tetragonal NbV<sub>4</sub>Mn<sub>5</sub> (P4/mmm, no. 123), (110) facet, 6.1 Å thick layer by r²SCAN (remark: doubtful) => net magnetization 0.41 μB/atom
HfVO<sub>4</sub>, (001)-oriented film, approximately 10 Å in thickness, {110}-oriented with respect to the parent tetragonal axes by HISS => net magnetization 0.17 μB/atom